- Zn6Mg2Se3STe4 in Fmm2: PBEsol formation energy referenced to the Pmm2 phases of MgZn3Se2Te2 and MgZn3S2Te2 4.770 meV per atom
- Zn6Mg2SeS3Te4 in Fmm2: PBEsol formation energy referenced to the Pmm2 phases of MgZn3Se2Te2 and MgZn3S2Te2 4.970 meV per atom